Relaxed structures from a DFT study of MoCl4 adsorbed on Si-terminated tetragonal MoSi2(112) precovered with 7.3 H per nm²

They can include metastable forms and reference structures, such as a clean host or a free molecule. Learned potentials proposed many of the starting structures, and made any amorphous part.

A slab (Cl4H9Mo25Si60, net moment 1 μB), relaxed in rev-vdW-DF2 with the first 48 atoms held:
98
Lattice="12.8556 0 0 -3.222 9.6417 0 0 0 27.5" pbc="T T F"
Si 3.178 3.18 6
Si 9.606 3.18 6
Si -0.039 6.394 6
Si 6.389 6.394 6
Si 3.172 9.608 6
Si 9.6 9.608 6
Si 5.609 2.397 6.673
Si 12.036 2.397 6.673
Si 2.392 5.611 6.673
Si 8.82 5.611 6.673
Si -0.825 8.825 6.673
Si 5.603 8.825 6.673
Mo 1.581 1.583 7.321
Mo 8.009 1.583 7.321
Mo 4.793 4.797 7.321
Mo 11.22 4.797 7.321
Mo 1.576 8.011 7.321
Mo 8.004 8.011 7.321
Si 3.982 0.769 7.968
Si 10.41 0.769 7.968
Si 0.765 3.983 7.968
Si 7.193 3.983 7.968
Si 3.977 7.197 7.968
Si 10.404 7.197 7.968
Si 3.196 3.199 8.641
Si 9.624 3.199 8.641
Si -0.02 6.413 8.641
Si 6.407 6.413 8.641
Si 3.191 9.627 8.641
Si 9.619 9.627 8.641
Mo 5.597 2.385 9.289
Mo 12.024 2.385 9.289
Mo 2.38 5.599 9.289
Mo 8.808 5.599 9.289
Mo -0.836 8.813 9.289
Mo 5.591 8.813 9.289
Si 1.57 1.571 9.937
Si 7.997 1.571 9.937
Si 4.781 4.785 9.937
Si 11.209 4.785 9.937
Si 1.564 7.999 9.937
Si 7.992 7.999 9.937
Si 4 0.787 10.609
Si 10.428 0.787 10.609
Si 0.784 4.001 10.609
Si 7.212 4.001 10.609
Si 3.995 7.215 10.609
Si 10.423 7.215 10.609
Mo 3.175 3.182 11.258
Mo 9.621 3.2 11.26
Mo -0.035 6.401 11.282
Mo 6.429 6.401 11.295
Mo 3.171 9.639 11.314
Mo 9.634 9.615 11.257
Si 5.596 2.391 11.885
Si 12.037 2.399 11.887
Si 2.382 5.61 11.891
Si 8.808 5.622 11.932
Si -0.825 8.834 11.894
Si 5.63 8.794 11.903
Si 8.049 1.625 12.576
Si 4.751 4.757 12.616
Si 8.06 8.049 12.616
Si 11.233 4.761 12.746
Si 1.588 7.981 12.661
Si 1.576 1.557 12.763
Mo 10.445 0.792 13.11
Mo 4.021 7.216 13.117
Mo 4.01 0.808 13.213
Mo 0.792 4.003 13.215
Mo 7.209 4.008 13.158
Mo -2.402 7.23 13.19
Si 3.205 3.147 13.834
Si 9.588 9.566 13.849
Si 0.035 6.349 13.86
Si 6.258 6.344 13.874
Si 9.557 3.016 13.975
Si 2.983 9.345 14.142
Si 5.947 2.206 14.456
Si -0.638 2.254 14.502
Si 9.238 5.34 14.463
Si 2.785 5.439 14.518
Si -0.544 8.619 14.517
Si 5.436 9.158 14.464
H 7.364 7.092 14.629
H 6.547 4.8 14.671
H 3.639 0.498 14.905
H 0.596 3.629 14.921
H 10.141 6.914 14.893
H 8.958 5.374 15.939
H 12.099 2.22 15.999
H 2.674 5.401 16.021
H -0.713 8.614 16.006
Mo 7.005 0.608 16.268
Cl 8.727 2.25 16.43
Cl 5.388 2.494 16.614
Cl 5.59 8.555 16.629
Cl 2.4 8.937 17.564

A slab (Cl4H9Mo25Si60, net moment 1 μB), relaxed in rev-vdW-DF2 with the first 48 atoms held:
98
Lattice="12.8556 0 0 -3.222 9.6417 0 0 0 27.5" pbc="T T F"
Si 3.178 3.18 6
Si 9.606 3.18 6
Si -0.039 6.394 6
Si 6.389 6.394 6
Si 3.172 9.608 6
Si 9.6 9.608 6
Si 5.609 2.397 6.673
Si 12.036 2.397 6.673
Si 2.392 5.611 6.673
Si 8.82 5.611 6.673
Si -0.825 8.825 6.673
Si 5.603 8.825 6.673
Mo 1.581 1.583 7.321
Mo 8.009 1.583 7.321
Mo 4.793 4.797 7.321
Mo 11.22 4.797 7.321
Mo 1.576 8.011 7.321
Mo 8.004 8.011 7.321
Si 3.982 0.769 7.968
Si 10.41 0.769 7.968
Si 0.765 3.983 7.968
Si 7.193 3.983 7.968
Si 3.977 7.197 7.968
Si 10.404 7.197 7.968
Si 3.196 3.199 8.641
Si 9.624 3.199 8.641
Si -0.02 6.413 8.641
Si 6.407 6.413 8.641
Si 3.191 9.627 8.641
Si 9.619 9.627 8.641
Mo 5.597 2.385 9.289
Mo 12.024 2.385 9.289
Mo 2.38 5.599 9.289
Mo 8.808 5.599 9.289
Mo -0.836 8.813 9.289
Mo 5.591 8.813 9.289
Si 1.57 1.571 9.937
Si 7.997 1.571 9.937
Si 4.781 4.785 9.937
Si 11.209 4.785 9.937
Si 1.564 7.999 9.937
Si 7.992 7.999 9.937
Si 4 0.787 10.609
Si 10.428 0.787 10.609
Si 0.784 4.001 10.609
Si 7.212 4.001 10.609
Si 3.995 7.215 10.609
Si 10.423 7.215 10.609
Mo 3.188 3.202 11.281
Mo 9.619 3.189 11.29
Mo -0.025 6.407 11.333
Mo 6.403 6.399 11.287
Mo 3.2 9.608 11.274
Mo 9.603 9.614 11.274
Si 5.62 2.397 11.881
Si 12.03 2.394 11.879
Si 2.392 5.617 11.853
Si 8.819 5.61 11.894
Si -0.811 8.819 11.874
Si 5.6 8.827 11.883
Si 1.599 1.583 12.697
Si 8.018 1.56 12.749
Si 4.824 4.771 12.72
Si 11.229 4.776 12.711
Si 1.61 8.033 12.702
Si 8.02 7.995 12.716
Mo 4.01 0.807 13.116
Mo 10.446 0.79 13.212
Mo 0.802 3.996 13.182
Mo 7.227 4.004 13.216
Mo -2.413 7.235 13.226
Mo 4.01 7.216 13.206
Si 9.628 9.583 13.813
Si 3.244 3.11 13.885
Si 9.66 3.125 13.856
Si -0.02 6.294 13.936
Si 6.447 6.362 13.858
Si 3.194 9.568 13.867
Si 2.673 5.406 14.363
Si -0.733 8.955 14.444
Si -0.51 2.214 14.502
Si 5.835 2.219 14.511
Si 9.117 5.385 14.53
Si 5.863 8.643 14.512
H 10.238 0.421 14.921
H 7.032 3.631 14.925
H 0.363 3.805 14.874
H 3.872 6.74 14.909
H 9.986 6.934 14.907
H -0.629 2.167 15.996
H 5.689 2.196 16.005
H 8.971 5.355 16.021
H 5.698 8.627 16.003
Mo 0.256 7.454 16.162
Cl 2.009 5.597 16.462
Cl -1.28 9.336 16.65
Cl 1.978 8.718 17.023
Cl -1.122 6.106 17.397

A slab (Cl4H9Mo25Si60, net moment 1 μB), relaxed in rev-vdW-DF2 with the first 48 atoms held:
98
Lattice="12.8556 0 0 -3.222 9.6417 0 0 0 27.5" pbc="T T F"
Si 3.178 3.18 6
Si 9.606 3.18 6
Si -0.039 6.394 6
Si 6.389 6.394 6
Si 3.172 9.608 6
Si 9.6 9.608 6
Si 5.609 2.397 6.673
Si 12.036 2.397 6.673
Si 2.392 5.611 6.673
Si 8.82 5.611 6.673
Si -0.825 8.825 6.673
Si 5.603 8.825 6.673
Mo 1.581 1.583 7.321
Mo 8.009 1.583 7.321
Mo 4.793 4.797 7.321
Mo 11.22 4.797 7.321
Mo 1.576 8.011 7.321
Mo 8.004 8.011 7.321
Si 3.982 0.769 7.968
Si 10.41 0.769 7.968
Si 0.765 3.983 7.968
Si 7.193 3.983 7.968
Si 3.977 7.197 7.968
Si 10.404 7.197 7.968
Si 3.196 3.199 8.641
Si 9.624 3.199 8.641
Si -0.02 6.413 8.641
Si 6.407 6.413 8.641
Si 3.191 9.627 8.641
Si 9.619 9.627 8.641
Mo 5.597 2.385 9.289
Mo 12.024 2.385 9.289
Mo 2.38 5.599 9.289
Mo 8.808 5.599 9.289
Mo -0.836 8.813 9.289
Mo 5.591 8.813 9.289
Si 1.57 1.571 9.937
Si 7.997 1.571 9.937
Si 4.781 4.785 9.937
Si 11.209 4.785 9.937
Si 1.564 7.999 9.937
Si 7.992 7.999 9.937
Si 4 0.787 10.609
Si 10.428 0.787 10.609
Si 0.784 4.001 10.609
Si 7.212 4.001 10.609
Si 3.995 7.215 10.609
Si 10.423 7.215 10.609
Mo 3.195 3.189 11.28
Mo 9.614 3.181 11.283
Mo -0.003 6.41 11.312
Mo 6.397 6.403 11.285
Mo 3.187 9.617 11.282
Mo 9.603 9.624 11.272
Si 5.618 2.401 11.883
Si 12.023 2.392 11.877
Si 2.394 5.617 11.85
Si 8.822 5.61 11.882
Si -0.819 8.819 11.882
Si 5.599 8.827 11.89
Si 1.58 1.578 12.716
Si 4.825 4.778 12.719
Si 11.205 4.77 12.715
Si 1.614 8.038 12.693
Si 8.028 7.989 12.74
Si 8.025 1.569 12.751
Mo 4 0.831 13.189
Mo 10.44 0.794 13.22
Mo 0.797 3.986 13.156
Mo 7.231 4.01 13.212
Mo -2.412 7.217 13.159
Mo 4.001 7.213 13.215
Si 9.63 9.551 13.831
Si 3.237 3.156 13.862
Si 9.649 3.163 13.868
Si -0.015 6.266 13.891
Si 6.441 6.356 13.854
Si 3.196 9.556 13.887
Si 2.615 5.425 14.38
Si -0.73 8.877 14.44
Si -0.528 2.207 14.494
Si 5.889 2.203 14.511
Si 9.067 5.493 14.506
Si 5.868 8.639 14.517
H 0.313 3.794 14.837
H 3.714 0.536 14.903
H 10.194 0.459 14.93
H 7 3.648 14.919
H 3.825 6.71 14.925
H -0.614 2.163 15.991
H 5.708 2.192 15.999
H 8.919 5.51 16.001
H 5.704 8.615 16.008
Mo 0.049 7.233 16.134
Cl 1.902 5.472 16.485
Cl 1.841 8.634 16.64
Cl -1.409 9.166 16.654
Cl -1.378 5.849 17.298

A slab (Cl4H9Mo25Si60, net moment 2 μB), relaxed in rev-vdW-DF2 with the first 48 atoms held:
98
Lattice="12.8556 0 0 -3.222 9.6417 0 0 0 27.5" pbc="T T F"
Si 3.178 3.18 6
Si 9.606 3.18 6
Si -0.039 6.394 6
Si 6.389 6.394 6
Si 3.172 9.608 6
Si 9.6 9.608 6
Si 5.609 2.397 6.673
Si 12.036 2.397 6.673
Si 2.392 5.611 6.673
Si 8.82 5.611 6.673
Si -0.825 8.825 6.673
Si 5.603 8.825 6.673
Mo 1.581 1.583 7.321
Mo 8.009 1.583 7.321
Mo 4.793 4.797 7.321
Mo 11.22 4.797 7.321
Mo 1.576 8.011 7.321
Mo 8.004 8.011 7.321
Si 3.982 0.769 7.968
Si 10.41 0.769 7.968
Si 0.765 3.983 7.968
Si 7.193 3.983 7.968
Si 3.977 7.197 7.968
Si 10.404 7.197 7.968
Si 3.196 3.199 8.641
Si 9.624 3.199 8.641
Si -0.02 6.413 8.641
Si 6.407 6.413 8.641
Si 3.191 9.627 8.641
Si 9.619 9.627 8.641
Mo 5.597 2.385 9.289
Mo 12.024 2.385 9.289
Mo 2.38 5.599 9.289
Mo 8.808 5.599 9.289
Mo -0.836 8.813 9.289
Mo 5.591 8.813 9.289
Si 1.57 1.571 9.937
Si 7.997 1.571 9.937
Si 4.781 4.785 9.937
Si 11.209 4.785 9.937
Si 1.564 7.999 9.937
Si 7.992 7.999 9.937
Si 4 0.787 10.609
Si 10.428 0.787 10.609
Si 0.784 4.001 10.609
Si 7.212 4.001 10.609
Si 3.995 7.215 10.609
Si 10.423 7.215 10.609
Mo 3.206 3.18 11.266
Mo 9.609 3.21 11.267
Mo -0.033 6.422 11.269
Mo 6.42 6.395 11.264
Mo 3.178 9.637 11.27
Mo 9.632 9.608 11.267
Si 12.049 2.398 11.844
Si 5.605 2.404 11.887
Si 2.403 5.615 11.867
Si 8.815 5.618 11.887
Si -0.826 8.829 11.888
Si 5.613 8.825 11.865
Si 8.027 1.572 12.74
Si 11.233 4.794 12.731
Si 1.593 8.002 12.742
Si 1.588 1.576 12.755
Si 4.792 4.794 12.765
Si 8.008 8.012 12.763
Mo 10.441 0.796 13.117
Mo 0.793 4.007 13.124
Mo 4.008 7.219 13.123
Mo 4.018 0.8 13.214
Mo 7.227 4.014 13.211
Mo 10.439 7.226 13.214
Si 3.183 3.174 13.848
Si 6.399 6.391 13.842
Si 9.652 3.136 13.857
Si 0.02 6.341 13.857
Si 3.235 9.552 13.852
Si 9.609 9.61 13.858
Si -0.723 2.379 14.393
Si 5.862 2.229 14.503
Si 2.555 5.53 14.48
Si 9.044 5.472 14.504
Si -0.593 8.672 14.505
Si 5.775 8.747 14.478
H 3.734 0.488 14.92
H 6.923 3.723 14.917
H 10.168 6.912 14.922
H 12.012 2.373 15.949
H 5.74 2.196 15.998
H 8.895 5.45 15.996
H 2.498 5.548 15.986
H -0.723 8.638 16
H 5.723 8.771 15.984
Cl 9.372 2.274 17.011
Cl -0.742 4.958 17.065
Mo 11.423 2.91 17.754
Cl 0.109 1.307 18.159
Cl 10.845 3.435 19.892
